Calculated properties

According to HSE12, cubic Cs2LiFeC6N6 [Fm-3m] has a net moment of 0.1 μB per atom.
At the GGA-PBEsol level, orthorhombic ZnHg4SeTe4 [Imm2] shows a volume of 32 Å³ per atom.
At the v2-sregTM level, CsEuTe2 [P63/mmc] (+2.4% uniaxial strain along [0001], other dimensions held) shows a net moment of 1.5 μB per atom.
At the rev-vdW-DF2 level, monoclinic mercury(II) cyanamide [P21/c] shows a median energy of the optical transitions of 5.919 eV.
According to DSH, SrIn2SnO6 [R-3] has a theoretical band gap of 5.3 eV.
At the rVV10 level, triclinic C4H8N3O4As [P1] (P = 2 GPa) (remark: doubtful) shows a hole mass (harmonic mean over directions) of 4.021 m_e.
According to SCAN+rVV10, tetragonal Ti6VCrMn8 [I4/mmm] has a density of states within about 0.4 eV of the Fermi level of 0.874 states/eV per atom.
According to LDA (VWN), L12 PdCu3 [Pm-3m] (uniaxially strained by -2% along [111]) has a density of states within about 0.2 eV of the Fermi level of 0.366 states/eV per atom and a mean Fermi velocity of 6.920 10⁵ m/s.
At the GGA-PBEsol level, tetragonal Ti3RuCoCu [I4/mmm] (under biaxial strain of +0.75% in the (001) plane) shows a density of states within about 0.4 eV of the Fermi level of 0.934 states/eV per atom, a spin polarisation near the Fermi level of 10.26 %, a largest spin moment on one atom of 0.662 μB, an energy relative to the unstrained cell of 0.770 meV/atom and a mean in-plane stress, positive in tension of 1.508 GPa.
According to PBEsol+D3(BJ), Li2MgCdP2 [P-4m2] has an energy of formation of -0.6 eV per atom.
According to HSE06, trigonal AlAgMo2O8 [P-3m1] has a density of 4.354 g/cm³, a mean distance to the nearest neighbour of 1.828 Å, a lattice constant a of 5.553 Å, a lattice constant c of 6.495 Å and a mean distance from the Al site to its 6 nearest neighbours of 1.892 Å.
At the optB88-vdW level, orthorhombic vanadium digermanide [Fddd] shows a volume of 15 Å³ per atom.
According to BEEF-vdW, HfZrCu2Ga2 [P-6m2] (+1% uniaxial strain along [0001]) has a volume of 17 Å³ per atom.
At the HSE06 level, hexagonal La2ScAlO6 [P-6m2] shows a theoretical smallest direct gap of 2.965 eV and a hole mass (harmonic mean over directions) of 1.488 m_e.
At the r²SCAN level, Na2AlH5 [P4/mmm] (+3.6% biaxial strain in the (110) plane, other dimensions held) shows an onset of strong absorption (10 per μm) of 5.102 eV, a reflectance at 589 nm of 7.448 %, a refractive index at 589 nm of 1.751, an extinction coefficient at 589 nm of 0.000, a refractive index at 193 nm of 2.563 and an extinction coefficient at 193 nm of 0.873.
According to optB88-vdW, Ag6Si2O7 [P2/c] (remark: doubtful: it includes the strain energy of another functional's geometry) has an energy of formation of -1.3 eV per atom.